crystal	system	functional	remark	total energy difference with respect to the Pca2_1 ferroelectric film [meV per formula unit]
t-Hf₀.₅Zr₀.₅O₂:Ba (P42/nmc) with 3.12% Ba on the cation sublattice and 1.56% charge-compensating V_O on the O sublattice	in-plane lattice fixed to the polar phase's (111) plane at +1% biaxial strain, most stable orientation of this phase, one Zr₁₆Hf₁₅BaO₆₃ special quasirandom structure	r²SCAN+rVV10	this method missed its lab check; the tetragonal cell is distorted, and is tetragonal only on average	49.4
polar orthorhombic (Pca21) ZrO₂ with Mg on 6.25% of the cation sites and compensating vacancies on 3.12% of the O sites	in-plane lattice fixed to the polar phase's (001) plane at 0% biaxial strain, most stable orientation of this phase, one Zr₃₀Mg₂O₆₂ special quasirandom structure	r2SCAN meta-GGA	not checked against measurements; the polar phase is strongly distorted; the best-oriented polar phase is strongly distorted	-1.9
antipolar orthorhombic Pbca HfO₂ with a gadolinium cation fraction of 6.25% and a compensating oxygen-vacancy concentration of 1.56% of O sites	in-plane lattice fixed to the polar phase's (111) plane at -2% biaxial strain, most stable orientation of this phase, one Hf₃₀Gd₂O₆₃ special quasirandom structure	DFT-LDA	not checked against measurements	-11.6
polar orthorhombic (Pca21) Hf₀.₅Zr₀.₅O₂ with La on 12.5% of the cation sites and compensating vacancies on 3.12% of the O sites	in-plane lattice fixed to the polar phase's (111) plane at 0% biaxial strain, most stable orientation of this phase, one Hf₁₄Zr₁₄La₄O₆₂ special quasirandom structure	DFT (PBEsol)	not checked against measurements	0.0
t-ZrO₂:Sr (P42/nmc) with 6.25% Sr on the cation sublattice and 3.12% charge-compensating V_O on the O sublattice	in-plane lattice fixed to the polar phase's (111) plane at 0% biaxial strain, most stable orientation of this phase, one Zr₃₀Sr₂O₆₂ special quasirandom structure	DFT (PBEsol)	the same calculation in r2SCAN+rVV10 missed its lab check	-10.5
O-deficient antipolar orthorhombic (Pbca) ZrO₂ with 1.56% of the O sites vacant, uncompensated	Zr₃₂O₆₃ cell, energetically most favorable orientation of this phase when held to the polar phase's (001) plane at -2% equibiaxial strain	DFT-LDA	not checked against measurements	-43.0
substoichiometric polar Pca2_1 Hf₀.₅Zr₀.₅O₂ with uncompensated oxygen vacancies occupying 1.56% of the O sublattice	in-plane lattice fixed to the polar phase's (001) plane at 0% biaxial strain, most stable orientation of this phase, one Hf₁₆Zr₁₆O₆₃ special quasirandom structure	DFT (PBEsol)	not checked against measurements	0.0
monoclinic (P21/c) ZrO2 with Ti on 12.5% of the cation sites	clamped to the polar phase's (001) plane at -2% biaxial strain, in its own lowest orientation, one quasi-random Zr28Ti4O64 cell	r2SCAN meta-GGA	not checked against measurements	-46.4
polar orthorhombic (Pca21) ZrO₂ with Al on 12.5% of the cation sites and compensating vacancies on 3.12% of the O sites	in-plane lattice fixed to the polar phase's (111) plane at 0% biaxial strain, most stable orientation of this phase, one Zr₂₈Al₄O₆₂ special quasirandom structure	DFT (PBEsol)	not checked against measurements; the polar phase is strongly distorted; the best-oriented polar phase is strongly distorted	0.0
polar orthorhombic (Pca21) ZrO₂ with Ga on 6.25% of the cation sites and compensating vacancies on 1.56% of the O sites	in-plane lattice fixed to the polar phase's (111) plane at +1% biaxial strain, most stable orientation of this phase, one Zr₃₀Ga₂O₆₃ special quasirandom structure	HSE06 on r²SCAN+rVV10 geometries	not checked against measurements	0.0
polar orthorhombic (Pca21) Hf₀.₅Zr₀.₅O₂ with Lu on 6.25% of the cation sites and compensating vacancies on 1.56% of the O sites	in-plane lattice fixed to the polar phase's (001) plane at -2% biaxial strain, most stable orientation of this phase, one Hf₁₅Zr₁₅Lu₂O₆₃ special quasirandom structure	DFT (PBEsol)	not checked against measurements	-23.8
tetragonal (P42/nmc) ZrO2 with Gd on 12.5% of the cation sites and compensating vacancies on 3.12% of the O sites	clamped to the polar phase's (111) plane at +2% biaxial strain, in its own lowest orientation, one quasi-random Zr28Gd4O62 cell	r²SCAN+rVV10	this method missed its lab check; the polar phase is strongly distorted; a more distorted form of the stress-free polar phase is lower; the tetragonal cell is distorted, and is tetragonal only on average	-47.3
polar o-HfO₂ co-doped on the cation sublattice with Y (6.25%) and Ta (6.25%)	in-plane lattice fixed to the polar phase's (001) plane at 0% biaxial strain, most stable orientation of this phase, one Hf₂₈Y₂Ta₂O₆₄ special quasirandom structure	r2SCAN meta-GGA	not checked against measurements	0.0
polar orthorhombic (Pca21) HfO₂ with Sc on 6.25% of the cation sites and compensating vacancies on 1.56% of the O sites	in-plane lattice fixed to the polar phase's (001) plane at +1% biaxial strain, most stable orientation of this phase, one Hf₃₀Sc₂O₆₃ special quasirandom structure	r²SCAN+rVV10	not checked against measurements	-6.0
tin-doped tetragonal-phase ZrO₂ (P42/nmc), doping level 6.25% of cation sites	in-plane lattice fixed to the polar phase's (111) plane at -2% biaxial strain, most stable orientation of this phase, one Zr₃₀Sn₂O₆₄ special quasirandom structure	DFT-LDA	the same calculation in r2SCAN+rVV10 missed its lab check	-10.8
monoclinic ZrO₂, space group P21/c, with La on 6.25% and Nb on 6.25% of cation sites	in-plane lattice fixed to the polar phase's (001) plane at -2% biaxial strain, most stable orientation of this phase, one Zr₂₈La₂Nb₂O₆₄ special quasirandom structure	DFT (PBEsol)	not checked against measurements	-21.9